Simulation summary

| compound | case | functional | remark | migration barrier of the pair of substitutional F and a vacancy on W sites (along [010]) [eV] | migration barrier of the pair of substitutional F and a vacancy on W sites (along [-100]) [eV] | migration barrier of the interstitial F (along [010]) [eV] | migration barrier of the interstitial F (along [-100]) [eV] |
|---|---|---|---|---|---|---|---|
| F diffusion along the coincidence interface of W(001) with TiN(001) | 8:9 supercell match, relative rotation 45°, with the strain (-0.2% and -0.2%) applied to TiN | DFT-PBEsol | the same calculation in r2SCAN missed its lab check; an idealized interface | 3.48 | 3.48 | 2.11 | 2.11 |